Crystal	Method	Result
bilayer with Mo0.75W0.25Te2 on top of MgAl2Se4	HSE06 with r²SCAN's spin-orbit shift	calculated E_g(MgAl2Se4) 2.101 eV; calculated E_g(Mo0.75W0.25Te2) 1.328 eV
bilayer with PtS2 on top of Mo0.25W0.75Se2	HSE06 with r²SCAN's spin-orbit shift	calculated E_g(Mo0.25W0.75Se2) 1.741 eV; calculated E_g(PtS2) 2.621 eV
bilayer with HfSSe on top of WTeS	HSE06 with r²SCAN's spin-orbit shift	calculated E_g(WTeS) 1.649 eV; calculated E_g(HfSSe) 1.411 eV
bilayer with Mo0.75W0.25Se2 on top of HfSeS	HSE06 with r²SCAN's spin-orbit shift	calculated E_g(HfSeS) 1.411 eV; calculated E_g(Mo0.75W0.25Se2) 1.776 eV
bilayer with WTeSe on top of MgAl2Se4	HSE06 with r²SCAN's spin-orbit shift	calculated E_g(MgAl2Se4) 2.101 eV; calculated E_g(WTeSe) 1.493 eV
bilayer with MoSTe on top of WSeS	HSE06 with r²SCAN's spin-orbit shift	calculated E_g(WSeS) 1.904 eV; calculated E_g(MoSTe) 1.490 eV
bilayer with Mo0.75W0.25Te2 on top of MoSTe	HSE06 with r²SCAN's spin-orbit shift	calculated E_g(MoSTe) 1.490 eV; calculated E_g(Mo0.75W0.25Te2) 1.328 eV
bilayer with GeI2 on top of PdS2	HSE06 with r²SCAN's spin-orbit shift	calculated E_g(PdS2) 2.214 eV; calculated E_g(GeI2) 2.665 eV
MoTeS on GaS	HSE06 with r²SCAN's spin-orbit shift	calculated E_g(GaS) 3.297 eV; calculated E_g(MoTeS) 1.490 eV
bilayer with MoSTe on top of MoSe2	HSE06 with r²SCAN's spin-orbit shift	calculated E_g(MoSe2) 1.795 eV; calculated E_g(MoSTe) 1.490 eV
SnS2 on ZrNCl	HSE06 with r²SCAN's spin-orbit shift	calculated E_g(ZrNCl) 2.881 eV; calculated E_g(SnS2) 2.457 eV
Cu2WS4 on phosphorene	HSE06 with r²SCAN's spin-orbit shift	calculated E_g(phosphorene) 1.554 eV; calculated E_g(Cu2WS4) 2.485 eV
bilayer with PtO2 on top of SnSe2	HSE06 with r²SCAN's spin-orbit shift	calculated E_g(SnSe2) 1.452 eV; calculated E_g(PtO2) 3.429 eV
bilayer with Cu2WS4 on top of InSe	HSE06 with r²SCAN's spin-orbit shift	calculated E_g(InSe) 2.388 eV; calculated E_g(Cu2WS4) 2.485 eV
bilayer with WTe2 on top of WSeTe	HSE06 with r²SCAN's spin-orbit shift	calculated E_g(WSeTe) 1.493 eV; calculated E_g(WTe2) 1.139 eV
bilayer with arsenene on top of GaSe	HSE06 with r²SCAN's spin-orbit shift	calculated E_g(GaSe) 2.983 eV; calculated E_g(arsenene) 2.117 eV
MoTeSe on PtSeTe	HSE06 with r²SCAN's spin-orbit shift	calculated E_g(PtSeTe) 1.131 eV; calculated E_g(MoTeSe) 1.592 eV
bilayer with Sb2Te2Se on top of HfS2	HSE06 with r²SCAN's spin-orbit shift	calculated E_g(HfS2) 2.007 eV; calculated E_g(Sb2Te2Se) 0.762 eV
SnSb2Te4 on InSe	HSE06 with r²SCAN's spin-orbit shift	calculated E_g(InSe) 2.388 eV; calculated E_g(SnSb2Te4) 0.585 eV
bilayer with SnSb2Te4 on top of PtTe2	HSE06 with r²SCAN's spin-orbit shift	calculated E_g(PtTe2) 0.646 eV; calculated E_g(SnSb2Te4) 0.585 eV
bilayer with SnS on top of ZrNI	HSE06 with r²SCAN's spin-orbit shift	calculated E_g(ZrNI) 1.168 eV; calculated E_g(SnS) 2.126 eV
bilayer with Mo0.25W0.75S2 on top of MoSi2N4	HSE06 with r²SCAN's spin-orbit shift	calculated E_g(MoSi2N4) 2.396 eV; calculated E_g(Mo0.25W0.75S2) 2.048 eV
bilayer with WSeS on top of PtTeSe	HSE06 with r²SCAN's spin-orbit shift	calculated E_g(PtTeSe) 1.131 eV; calculated E_g(WSeS) 1.904 eV
bilayer with GeI2 on top of PtSe2	HSE06 with r²SCAN's spin-orbit shift	calculated E_g(PtSe2) 1.741 eV; calculated E_g(GeI2) 2.665 eV